DFT-PBEsol run on Sr2Zn3Al [P-6m2] finished: cell volume per atom = 24.6 Å³ per atom
r²SCAN+D3(BJ) run on IrB3 [#194], C_{B} (6-fold site), substituted fraction x = 1/54 finished: substitutional energy = 2.49 eV
DFT-HSE06 run on InAl4AsSb2P2 [Imm2] finished: density ρ = 3.964 g cm⁻³, nearest-neighbor distance averaged over all atoms = 2.462 angstrom, lattice constant a = 4.143 angstrom, lattice parameter b = 20.78 angstrom, cell length c = 5.869 angstrom, mean separation ⟨d⟩ between antimony and its 4 closest neighbors = 2.641 angstrom
DFT-r2SCAN run on Cd4ZnSe3STe [C2] finished: mean separation ⟨d⟩ between selenium and its 4 closest neighbors = 2.628 angstrom
DFT-PBEsol run on SrCa2Pt8Pd [#12], V_{Pt}^{×} (7-fold site), 36-atom cell, chemical potentials of the pure elements finished: ΔEf = 2.05 eV
DFT-r2SCAN run on Zr4Nb2Fe3Zn3 [#12] finished: density of electronic states g(E) within roughly 0.4 eV on either side of the Fermi level = 0.710 states/eV per atom, spin polarisation near the Fermi level = 20.13 %, max. atomic spin moment ms = 1.842 μB
HISS+SOC run on In4AlP2Sb3 [Imm2], (010) surface, 4.4 Å film finished: calculated direct band gap = 1.269 eV
HSEsol run on Mg9LaRh3 [#2], Rh_{Mg}^{×} (next to 8 Mg and 2 Rh), 26-atom supercell finished: density of electronic states g(E) within roughly 0.4 eV on either side of the Fermi level = 0.477 states/eV per atom
rVV10 run on 2H-niobium diselenide [#194], Bi_{Se}, substituted fraction x = 1/36 finished: substitutional energy = 1.66 eV
DFT-r2SCAN run on Zr2TiSiO8 [Cmm2], neutral Ti vacancy, 48-atom cell finished: cell spin magnetic moment = 4 μB, max. atomic spin moment ms = 0.677 μB
r²SCAN+SOC run on YPd2Si [#194], Y_{i}^{×}, 32-atom cell, chemical potentials of the pure elements (remark: doubtful: it includes the strain energy of another functional's geometry) finished: ΔEf = 1.65 eV
DFT-PBEsol run on Lu3NiGa2Ge3 [#189] finished: ΔEf = -0.60 eV/atom
DFT-r2SCAN run on MgZrSb2 [#164] finished: cell volume per atom = 25.6 Å³ per atom
DFT-PBEsol run on Hf3Ge2 [#127], Sn_{Hf} (4-fold site), substituted fraction x = 1/18 finished: density of electronic states g(E) within roughly 0.4 eV on either side of the Fermi level = 0.545 states/eV per atom
DFT (LDA) run on Y2PdAg [#225], Pb_{Ag}, 25% Pb doping finished: density of electronic states g(E) within roughly 0.4 eV on either side of the Fermi level = 0.756 states/eV per atom
DFT-r2SCAN run on Ca4LaSe5 [#139] finished: lattice constant a = 4.225 angstrom, cell length c = 29.91 angstrom, density ρ = 4.318 g cm⁻³, nearest-neighbor distance averaged over all atoms = 2.960 angstrom, minimum distance between any two atoms = 2.950 angstrom
DFT-r2SCAN run on LiNbO3-type ZnTiO3 [R3c], Cd substituting for Zn, 1 in 8 finished: lattice constant a = 5.120 angstrom, cell length c = 13.76 angstrom, average distance from the dopant site to its 6 nearest neighbors = 2.286 angstrom, ΔV/V (per-atom volumes) = 1.521 %
PBEsol+D3(BJ) run on Ge (germanium) [#12] finished: calculated E_gap = 0.00 eV
DFT-HSE06 run on MgY3N [R-3c], (10-10) surface, 7.9 Å film finished: work function Φ = 2.83 eV
WC run on FeCu2Al4 [#139], (101) slab, 3.8-Å-thick slab finished: work function Φ = 4.29 eV
r²SCAN+SOC run on Ca2Pd4AlGe3 [#115], Pd_{i}^{×}, 30-atom supercell finished: density of electronic states g(E) within roughly 0.4 eV on either side of the Fermi level = 0.447 states/eV per atom
DFT-PBEsol run on MgZn4O5 [Immm], (010) surface, 8.5 Å film finished: surface energy γ = 0.81 J/m²
DFT-PBEsol run on La4RuZn2 [#12], Pd_{Ru}, substituted fraction x = 1/4 finished: density of electronic states g(E) within roughly 0.4 eV on either side of the Fermi level = 0.901 states/eV per atom
DFT-HSE06 run on Al2BPAs2 [P3m1], (11-20) surface, 7.5 Å film finished: calculated E_gap = 1.40 eV